| crystal | system | method | remark | result |
|---|---|---|---|---|
| amorphous In-Zn oxide (In:Zn = 2:1) | H atom (neighbours Zn at 1.65 Å (which has 4 O); nearest O at 2.48 and 2.65 Å; H at 1.49 Å) at two interstitial H from a split H2 (charge 0; as one H on metal and a hydroxyl; the metals nearest to either H are Zn at 1.6 Å, Zn at 2.4 Å, In at 2.5 Å, Zn at 2.6 Å and In at 2.7 Å) | LAK on r2SCAN geometries | such values missed their lab check, which had only other elements; a learned potential made the glass | ²H C_Q 0.044 MHz; quadrupole asymmetry parameter η 0.31 |
| single adsorbed gold atom on (110)-oriented tantalum strained 3% in biaxial tension | - | RPBE | not checked against measurements | activation energy for adatom hopping along the easiest direction 0.328 eV |